Calculated properties

interstitial O in amorphous In-Ga-Zn oxide (In:Ga:Zn = 4:1:1), mean over sites / hybrid DFT (HSE06) (remark: a learned potential made the glass; not checked against measurements; it may sooner change its charge at most sites; a lower hop is often missed) / lowest single-hop barrier (charge -2, the spare oxide ion moves on): 0.98 eV / lowest single-hop barrier (charge 0, the O-O bond passes to another pair of O): 1.40 eV